Computed values

Task: estimate the rev-vdW-DF2 result for As5 S3 Sb1 Se6 (Cm) (uniaxial strain ∥ [100]: +3%, transverse dimensions constant) (remark: doubtful: the gap is so narrow that the bands may be inverted).
Answer: effective mass of electrons 0.13 mₑ

Task: estimate the r2SCAN result for ordered Ta2V3Ge0.5Si0.5 (P-3m1) (+2% biaxial strain parallel to (0001)).
Answer: perpendicular strain ε⊥ along the (0001) normal -1.802 %

Q: What does r2SCAN give for BaCaMn4P4 (Pm) (remark: doubtful)?
A: The volume is 19.8 Å^3/atom.

Q: What does PBEsol give for Lu6 Mo1 O12 (R-3) (cell parameters taken from Sc6MoO12)?
A: The GH is 87.33 GPa, the aggregate Young's modulus Y (VRH) is 235.8 GPa, the elastic stiffness constant C11 is 388.6 GPa, the elastic stiffness constant C12 is 243.9 GPa and the elastic stiffness constant C13 is 174.3 GPa.

Q: What does PBEsol give for Al4 La1 Mo1 (Pmma) (cell parameters taken from LaFeAl4)?
A: The D(E) averaged from about 0.4 eV below to about 0.4 eV above EF is 0.648 states/eV per atom, the spin polarization P close to the Fermi level is -0.61 % and the highest spin magnetic moment among all atomic sites is 0.311 Bohr magnetons.

Q: What does HSE06 give for Ag2 Ba1 Mn1 S4 (I222)?
A: The computed band gap Eg is 0.00 eV.

Task: estimate the r2SCAN result for Cl2 O2 Pb2 Zn1 (C2/m) (cell parameters taken from Sn2ZnO2Cl2).
Answer: computed band gap Eg 3.02 eV

Q: What does PBEsol+DMFT give for A15 Cr3Ir (under 15 GPa pressure)?
A: The computed band gap Eg is 0.00 eV.
In the lab, Cr3Ir (Pm-3n) at ambient pressure shows a band gap of 0 eV (a metal, no gap).